{"formula": "YGe2", "sg": "I41/amd", "xc": "GAM", "volume [Å³ per atom]": 22}
{"formula": "niobium monoselenide (NbSe)", "sg": "P63/mmc", "xc": "LDA", "volume [Å³ per atom]": 17}
{"formula": "SnGe3Se4", "sg": "I4/mmm", "xc": "PBEsol", "volume [Å³ per atom]": 23}
{"formula": "CdFeC2O6", "sg": "R-3", "xc": "SevenNet-0 (machine-learned potential)", "volume [Å³ per atom]": 11}
{"formula": "MnFeCo6", "sg": "I4/mmm", "xc": "PBEsol", "remark": "doubtful", "volume [Å³ per atom]": 10}
{"formula": "CdInAsTe", "sg": "R3m", "xc": "r2SCAN", "volume [Å³ per atom]": 32}
{"formula": "V4C2SnPb", "sg": "P-6m2", "xc": "MACE-MPA-0 (machine-learned potential)", "volume [Å³ per atom]": 14}
{"formula": "PbCdSnTe3", "sg": "P3m1", "xc": "r2SCAN", "volume [Å³ per atom]": 32}